Calculated properties

Crystal  Symmetry  Case  observed  Theory  Remark  Result
Mo1 Se2 Te2 W1  P-6m2  -  -  rev-vdW-DF2  -  mass density 8.391 g/cm³; average nearest-neighbor distance 2.643 Å; lattice constant a 3.418 Å; unit-cell parameter c 13.55 Å; mean distance between the molybdenum site and the 6 closest atoms 2.566 Å
Si1 Ti1  I-4m2  -  Si1 Ti1 (Pnma): density = 4.21 g/cm³ (X-ray)  DFT (r2SCAN)  -  mass density 3.962 g/cm³; average nearest-neighbor distance 2.513 Å; lattice constant a 4.838 Å; unit-cell parameter c 2.720 Å; mean distance between the titanium site and the 6 closest atoms 2.582 Å
O6 Pb1 Sr1 Ti2  Pmm2  -  -  DFT-PBE  -  mass density 5.816 g/cm³; average nearest-neighbor distance 1.996 Å; lattice constant a 3.821 Å; b lattice parameter 7.681 Å; unit-cell parameter c 4.734 Å; mean distance between the titanium site and the 6 closest atoms 2.112 Å
LiH  Fm-3m  -3% uniaxial strain along [110]  unstrained LiH (Fm-3m): density = 0.7738 g/cm³ (298 K, X-ray lattice constant)  DFT-PBE  -  mass density 0.849 g/cm³; average nearest-neighbor distance 1.969 Å; shortest H–neighbor distance in the first coordination shell 1.969 Å; longest H–X distance (X = first-shell neighbor) 2.007 Å; strain averaged over the two transverse directions 0.186 %
Co1 Ir2 Ru1 Si8  P4mm  -  -  DFT-PBEsol  -  mass density 7.372 g/cm³; average nearest-neighbor distance 2.392 Å; lattice constant a 3.844 Å; unit-cell parameter c 11.72 Å; mean distance between the iridium site and the 8 closest atoms 2.455 Å
thallous iodide  F-43m  -  TlI (Cmcm): density = 7.1 g/cm³ (298 K)  DFT-PBE  -  mass density 4.392 g/cm³; average nearest-neighbor distance 3.439 Å; lattice constant a 7.942 Å; mean distance between the iodine site and the 4 closest atoms 3.439 Å
Al1 As2 Ga1  Cm  -  -  DFT (LDA)  -  mass density 4.622 g/cm³; average nearest-neighbor distance 2.427 Å; lattice constant a 20.57 Å; b lattice parameter 3.962 Å; unit-cell parameter c 6.522 Å; lattice angle β of the conventional cell 90.00 degrees
AuCuSnIn  P3m1  -  -  DFT-PBE  -  mass density 9.659 g/cm³; average nearest-neighbor distance 2.710 Å; lattice constant a 4.291 Å; unit-cell parameter c 5.326 Å; mean distance between the indium site and the 6 closest atoms 2.814 Å
K1 O6 Ru2 Sc1  Amm2  -  -  DFT-PBE  -  mass density 5.197 g/cm³; average nearest-neighbor distance 2.038 Å; lattice constant a 7.668 Å; b lattice parameter 5.537 Å; unit-cell parameter c 5.752 Å; mean distance between the ruthenium site and the 6 closest atoms 1.990 Å
TiMoC2  P4/mmm  -  -  DFT-PBEsol  -  mass density 6.990 g/cm³; average nearest-neighbor distance 2.144 Å; lattice constant a 3.049 Å; unit-cell parameter c 4.288 Å; mean distance between the molybdenum site and the 6 closest atoms 2.152 Å
Ba1 Hg1  Pm-3m  -1% equibiaxial strain in (001)  -  DFT-PBE  -  mass density 7.611 g/cm³; average nearest-neighbor distance 3.632 Å; shortest Hg–neighbor distance in the first coordination shell 3.632 Å; longest Hg–X distance (X = first-shell neighbor) 3.632 Å; out-of-plane strain ε⊥ for the (001) orientation 0.721 %
Au1 Cs5 Sb2  R-3m  -  -  DFT-PBE  -  mass density 4.826 g/cm³; average nearest-neighbor distance 3.465 Å; lattice constant a 6.555 Å; unit-cell parameter c 30.65 Å; average distance from the Cs site to its first coordination shell 4.185 Å
B1 In1 N2  Amm2  -  -  rev-vdW-DF2  -  mass density 5.446 g/cm³; average nearest-neighbor distance 1.601 Å; lattice constant a 2.906 Å; b lattice parameter 5.815 Å; unit-cell parameter c 5.545 Å; mean distance between the indium site and the 3 closest atoms 2.040 Å
rock-salt hafnium monocarbide  Fm-3m  +0.5% equibiaxial strain in (110)  unstrained HfC (NaCl type, Fm-3m): density = 12.6 g/cm³  DFT-PBEsol  -  mass density 12.86 g/cm³; average nearest-neighbor distance 2.305 Å; shortest C–neighbor distance in the first coordination shell 2.305 Å; longest C–X distance (X = first-shell neighbor) 2.314 Å; out-of-plane strain ε⊥ for the (110) orientation -0.266 %
Au1 Bi1 S2  P3m1  -  -  DFT-PBEsol  doubtful  mass density 7.498 g/cm³; lattice constant a 4.168 Å
ZrSi4CGe4  R3m  -  -  rev-vdW-DF2  -  mass density 4.280 g/cm³; average nearest-neighbor distance 2.269 Å; lattice constant a 3.734 Å; unit-cell parameter c 48.77 Å; average distance from the Zr site to its first coordination shell 2.076 Å